## calcium platinum germanide Ca2PtGe2 in C2/m, #12, neutral Ge-site vacancy (4-fold site), 30-atom supercell
DFT-r2SCAN results
mean outward shift of the defect site's first shell of neighbours: 0.184 Å
largest shift of a host atom: 0.245 Å

## MgRh2PtB in P4/mmm, neutral Rh vacancy, 30-atom cell
DFT-r2SCAN results
mean outward shift of the defect site's first shell of neighbours: -0.317 Å
largest shift of a host atom: 0.317 Å

## Hf-Ta-Ru compound Hf5TaRu6 in Immm, #71, neutral Hf-site vacancy (site 3 of 3), 24-atom supercell
DFT-r2SCAN results
mean outward shift of the defect site's first shell of neighbours: 0.081 Å
largest shift of a host atom: 0.140 Å

## In4Ga3Te6Se in P-1, #2, neutral Te-site vacancy (next to 2 Ga and 4 In), 28-atom supercell
DFT-r2SCAN results
mean outward shift of the defect site's first shell of neighbours: -0.555 Å
largest shift of a host atom: 2.986 Å

## yttrium aluminum germanide Y3Al4Ge2 in P31m, #157, neutral Al-on-Ge antisite, 27-atom supercell
DFT-r2SCAN results
mean outward shift of the defect site's first shell of neighbours: -0.003 Å
largest shift of a host atom: 0.045 Å

## Cr-Fe-Ni compound CrFeNi6 in P4/mmm, #123, neutral Ni-on-Fe antisite, 32-atom supercell
DFT-r2SCAN results
mean outward shift of the defect site's first shell of neighbours: -0.004 Å
largest shift of a host atom: 0.006 Å

## lithium indium aluminum selenide Li2InAlSe4 in I-42m, #121, neutral Al-on-In antisite, 40-atom supercell
DFT-r2SCAN results
mean outward shift of the defect site's first shell of neighbours: -0.187 Å
largest shift of a host atom: 0.187 Å

## Zr-Cu-Ga compound Zr4CuGa in I422, #97, neutral Ga-on-Zr antisite, 24-atom supercell
DFT-r2SCAN results
mean outward shift of the defect site's first shell of neighbours: 0.000 Å
largest shift of a host atom: 0.067 Å

## Na3Mg2BiO6 in C2/m, neutral Bi-on-Mg antisite, 36-atom cell
DFT-r2SCAN results
mean outward shift of the defect site's first shell of neighbours: 0.165 Å
largest shift of a host atom: 0.226 Å

## zirconium palladium telluride Zr6PdTe2 in P31m, #157, neutral Zr-site vacancy (11-fold site), 27-atom supercell
DFT-r2SCAN results
mean outward shift of the defect site's first shell of neighbours: -0.042 Å
largest shift of a host atom: 0.085 Å

## cobalt nickel copper silicide CoNiCuSi in F-43m, #216, neutral Si-on-Ni antisite, 32-atom supercell
DFT-r2SCAN results
mean outward shift of the defect site's first shell of neighbours: 0.056 Å
largest shift of a host atom: 0.132 Å

## Nb-Fe-Ir compound NbFeIr2 in P4/mmm, #123, neutral Fe-on-Ir antisite, 32-atom supercell
DFT-r2SCAN results
mean outward shift of the defect site's first shell of neighbours: -0.003 Å
largest shift of a host atom: 0.035 Å